Crystal & Symmetry & System & Functional & Result \\
\hline
Hf$_{7}$Ge$_{2}$N$_{10}$ & P-3m1 & - & r2SCAN meta-GGA & lowest plasma energy ħω_p over all polarisations 0.46 eV; second-largest principal plasma energy ħω_p as a fraction of the largest 1; solar absorptance α$_{s}$ (flat surface) 20 %; light transmittance τ$_{v}$ of a layer of thickness 10 nm under daylight illumination 80 %; localized surface plasmon resonance quality factor −ε$_{1}$/ε$_{2}$ at 800 nm 14.16; 800 nm reflectivity 97 % \\
ZnGa$_{7}$ & Pm & - & r2SCAN meta-GGA & calculated density 6.09 g/cm3; formation energy with respect to competing phases 12 meV per atom; cohesive energy E$_{c}$ 2.66 eV atom⁻¹; density of states at the Fermi level 0.21 per eV per atom \\
Hg$_{8}$Mo$_{3}$O$_{13}$ & P-1 & - & r²SCAN+rVV10 & atomic volume 16.9 Å³/atom \\
LaFe6Pt2TlSb24 & R-3 & (3-1-24) surface, no spin & r2SCAN meta-GGA & vacuum work function 4.23 eV \\
V2ZnC & P63/mmc & - & r2SCAN meta-GGA & atomic volume 11.8 Å³/atom \\
Ag$_{2}$AlBTe$_{4}$ & I-4 & - & r2SCAN meta-GGA & formation energy per atom -0.14 eV atom⁻¹ \\
Ta3Zn3C & Fd-3m & - & r2SCAN meta-GGA & atomic volume 14.2 Å³/atom \\
Mg$_{4}$CuAg$_{3}$Sb$_{4}$ & I-4c2 & - & HSE06 hybrid DFT & computed direct gap E$_{g}$^dir 0.63 eV \\
Mg5Tl2Ga & I4/mcm & - & r²SCAN, for the best-conducting or the mean polarisation & energy ħω_pl of the lowest plasma resonance (highest-conductivity or mean polarisation) 11.24 eV \\
SrYAlTiO$_{6}$ & R3 & - & a fit to the RPA's screening (on r²SCAN's bands) & screening wavenumber 1.48 Å⁻¹ \\
Li2CuSi2 & I41/amd & - & r2SCAN meta-GGA & K$_{0}$ 68 GPa \\
ScNb2MoC3H & R3m & (01-18) surface & DFT (PBEsol) & surface energy 1.93 J m-2 \\
ZrNb$_{2}$WO$_{4}$(AsO$_{4}$)$_{4}$ & I4 & - & HSE06 with spin-orbit coupling where it matters, at 300 K & m*$_{DOS}$,h (HSE06) 10.03 m_0 \\
YGeSbTe$_{4}$ & P2$_{1}$/m & - & perturbation theory (r²SCAN) & electronic contribution to the dielectric constant as entered in AMSET 13.8 \\
ScZrInN & P6$_{3}$mc & - & r2SCAN meta-GGA & computed band-gap energy 0.00 eV \\
Zr$_{4}$BeB$_{3}$N$_{2}$ & R3m & - & r2SCAN meta-GGA & G 175 GPa; elastic modulus (E) 419 GPa \\
KBaBiUO$_{7}$ & Imma & temperature: 900, bands: hse06, carriers: electrons, doping: 19 & AMSET without the carriers' screening of phonons (r²SCAN's bands fitted to HSE06's, with spin-orbit coupling) & n-type Seebeck coefficient S (10¹⁹ cm⁻³, 900 K, AMSET) -606 uV/K; maximum n-type power factor at 900 K (AMSET) 4.0 μW/(cm K²); (S²σ)_max along the best-performing axis (n-type, T = 900 K, AMSET) 11.7 μW/(cm K²); thermoelectric power factor (PF) anisotropy ratio, best/worst axis, with electron doping optimised for the best axis (AMSET, T = 900 K) 123.9; peak dimensionless figure of merit for electron carriers at 900 K with an assumed phonon thermal conductivity κ$_{ph}$ 0.32 \\
zeta-Ti$_{4}$N$_{3}$ & - & - & r2SCAN meta-GGA & spread of SC gap Δ(k) over the FS, r2SCAN 52 %; ξ$_{clean}$ (r²SCAN) 124 nm; λ$_{L}$ (clean limit, r2SCAN) 66 nm; r2SCAN-calculated λ × mean-squared phonon energy 942 meV²; ω$_{ln}$ 35.2 meV \\
AsP & Pnma & - & r²SCAN+D4 & atomic volume 21.7 Å³/atom \\
AgScSe2 & R-3m & - & r²SCAN+rVV10 & G 20 GPa; elastic modulus (E) 55 GPa \\
PrReOsSi2 & I-4m2 & - & r2SCAN meta-GGA & formation energy per atom -0.57 eV atom⁻¹ \\
BaRuGe$_{3}$ & I4mm & spin-orbit: if heavy & isotropic Eliashberg theory in r²SCAN & superconducting transition temperature from isotropic Eliashberg theory 2.6 K \\
LaBiO$_{2}$Se(110) surface & Cmcm & - & r2SCAN meta-GGA & surface energy 0.72 J m-2 \\
LaWB$_{4}$ & Pbam & - & HSE06 hybrid DFT & atomic volume 11.4 Å³/atom \\